cleavage of the Ge–Si bond by aqueous HF2⁻ in the Ge(SiH3)F2-SiH3 cluster model of SiGe, 3 extra explicit H2O, [etchant] = 1 M, associative alternative to the lowest pathway found by r²SCAN-D4/SMD//B3LYP-D4 (remark: this method missed its lab check; ωB97M-V's barriers for Ge and SiGe are far above those from measured etch rates) → Gibbs free energy barrier at 25 °C (largest rise from the reactants or any preceding minimum) 127.7 kJ mol⁻¹